Calculated properties

[DFT-LDA] Sc2RuNi [P4/mmm], (110) surface, 11.2 Å film: WF = 3.70 eV
[PET-OMat-S (machine-learned potential)] monoclinic Ag₂Ga₄As₂SeS₃ [C2, #5]: B0 = 57 GPa
[r2SCAN+D4] rhombohedral Be₃CdZn₃S₇ [R3m, #160], neutral Li at an interstitial site, 42-atom cell, μi = μi(pure element) (remark: doubtful: it includes the strain energy of another functional's geometry): defect formation energy = 0.69 eV
[r2SCAN meta-GGA] orthorhombic MnBiS₂Cl (0 1 0) surface [Pnma, #62], 5.7 Å slab (remark: not the ground state): net spin moment = 1.00 μB/atom
[r2SCAN meta-GGA] La2FePd3As4 [C222], Zn substituting for Pd (4-fold site), 1 in 9 (remark: not the ground state; doubtful): total spin moment ms of the cell = 7.645 Bohr magnetons
[DFT (PBEsol)] hR24-WB3 [R-3m], P substituting for B, 1 in 24: substitution energy E_sub = 2.49 eV
[PET-MAD-S 1.6 (machine-learned potential)] tetragonal NaMg₂AlS₄ [I4̄2m, #121]: average volume per atom = 22.8 Å³ per atom
[PET-MAD-S 1.6 (machine-learned potential)] cubic PdGeTe [P2₁3, #198], neutral Pd on the Ge site, 24-atom cell, μi = μi(pure element): defect formation energy = 0.90 eV
[r2SCAN meta-GGA] tetragonal Rh₅Ni₄ (1 0 1) surface [I4/mmm, #139], 6.6 Å slab: net spin moment = 0.91 μB/atom
[MACE-MPA-0+D3(BJ) (machine-learned potential)] rhombohedral Sc₄In₃N₇ [R3, #146]: ΔHf = -1.14 eV/atom
[HSE06 hybrid DFT] Co2Al3 [I4/mmm], (001) surface, 14.1 Å film: average DOS within approximately ±0.2 eV of the Fermi level = 0.207 states/eV per atom, spin polarisation in the vicinity of the Fermi level = 26.38 %, largest on-site spin moment = 1.098 Bohr magnetons
[rVV10] monoclinic TiS₃ [P2₁/m, #11], Lu replacing Ti, site fraction 1/8: substitution energy E_sub = -0.25 eV
[r2SCAN meta-GGA] B3N2As [P3m1], neutral N vacancy (site 3 of 4), 48-atom cell: average DOS within approximately ±0.4 eV of the Fermi level = 0.076 states/eV per atom
[DFT (PBEsol)] triclinic ScNaNbVO₇ [P1, #1]: ΔHf = -2.78 eV/atom
[HISS] tetragonal Zr₂AgAl₂ (1 0 0) surface [P4/mbm, #127], 13.2 Å slab (remark: doubtful: the k-mesh, or the interpolation on it, may be too coarse): WF = 3.87 eV
[r2SCAN meta-GGA] orthorhombic InGaAl₃Sb₅ (0 1 0) surface [Imm2, #44], 8.8 Å slab: surface energy σ = 0.58 J m-2
[r2SCAN meta-GGA] trigonal AcHgO₆I [P312, #149], neutral Ac self-interstitial, calculated in a cell of 27 atoms: largest displacement magnitude among host-lattice atoms = 0.931 Å
[PET-MAD-S 1.6 (machine-learned potential)] MgZrPd2 [Fm-3m]: ΔHf = -0.69 eV/atom
[BEEF-vdW] orthorhombic In₂PAs [Pmm2, #25], neutral In on the P site (site 2 of 3), calculated in a cell of 32 atoms (remark: doubtful: the moment doesn't fit the electron count, so bands are partly filled on this k-mesh): total spin moment ms of the cell = 1.557 Bohr magnetons, largest on-site spin moment = 0.203 Bohr magnetons
[PET-OMat-S (machine-learned potential)] TaNbN2 [P-62m]: B0 = 333 GPa
[r2SCAN meta-GGA] monoclinic Cu₅Sb [C2/m, #12], As replacing Sb, site fraction 1/6: substitution energy E_sub = -0.18 eV
[vdW-DF3-opt1] monoclinic AuCoS₂ (0 1 0) surface [P2/c, #13], 16.6 Å slab (remark: doubtful: it includes the strain energy of another functional's geometry): surface energy σ = 0.83 J m-2
[DFT (PBEsol)] hexagonal MgPbSSe (112̄0) surface [P6̄m2, #187], 7.9 Å slab: theoretical Eg (direct) = 1.623 eV
[rev-vdW-DF2] monoclinic Cu₂BiO₄ [C2/c, #15], Pb replacing Bi, site fraction 1/4 (remark: doubtful: it includes the strain energy of another functional's geometry): substitution energy E_sub = 0.79 eV
[r2SCAN meta-GGA] triclinic HgZn₅S₄Se₂ [P1, #1], neutral Hg on the S site (site 1 of 4), calculated in a cell of 24 atoms: theoretical widest band gap in the vicinity of the Fermi level = 0.661 eV, theoretical HOMO-LUMO energy gap ΔEHL = 0.084 eV
[optB88-vdW] trigonal BaLaPd₂Sb₂ [P3̄m1, #164], Bi replacing Sb, site fraction 1/8 (remark: doubtful): average DOS within approximately ±0.4 eV of the Fermi level = 0.471 states/eV per atom
[HSE06 hybrid DFT] Ta2W5 [R-3m], (0001) surface, 12.9 Å film: average DOS within approximately ±0.2 eV of the Fermi level = 0.513 states/eV per atom
[r2SCAN meta-GGA] tetragonal Sc₅Ir₄In (1 1 0) surface [P4/mmm, #123], 8.8 Å slab: WF = 3.97 eV
[SevenNet-0 (machine-learned potential)] Bi3SbTe2 [C2/c], (010) surface, 7.0 Å film: surface energy σ = 0.21 J m-2
[BEEF-vdW] LaPdNiSb2 [P4/nmm], (100) surface, 4.6 Å film (remark: doubtful: it includes the strain energy of another functional's geometry): surface energy σ = 0.74 J m-2
[mBEEF] tetragonal MgLaSn [P4/nmm, #129], neutral C at an interstitial site, calculated in a cell of 24 atoms: average DOS within approximately ±0.4 eV of the Fermi level = 0.578 states/eV per atom
[DFT (PBEsol)] trigonal TiV₃C₂P₂ (112̄0) surface [P3m1, #156], 7.6 Å slab: WF = 4.31 eV